Computed values

Compound	Symmetry	Functional	Pugh ratio (K/G)	Longitudinal speed of sound [km s⁻¹]	Shear sound velocity [km s⁻¹]	Mean sound speed [km s⁻¹]	Debye temperature T$_{D}$ [K]	Theoretical minimum κ$_{L}$ [W m⁻¹ K⁻¹]
MgP2	Cmce	r2SCAN	1.53	7.06	4.17	4.62	518	1.2